Calculated properties

Ni4Cu3In3 [P-3m1], Zn substituting for Cu (6-fold site), 1 in 9
functional: r2SCAN
density of states within about 0.4 eV of the Fermi level: 0.549 states/eV per atom

SrPt2CuSi2 [P-3m1]
functional: r2SCAN+SOC
density of states within about 0.4 eV of the Fermi level: 0.327 states/eV per atom

Ge15C [P1], point defect V(Ge)^0 (site 3 of 15), supercell of 32 atoms
functional: HISS
density of states within about 0.4 eV of the Fermi level: 0.124 states/eV per atom

Sr2NiPt3Si4 [P-4m2]
functional: PBEsol
density of states within about 0.4 eV of the Fermi level: 0.520 states/eV per atom